With r2SCAN meta-GGA, we obtain for the (111) face of Heusler GaVNi2 (no spin) a surface formation energy of 2.09 J m-2.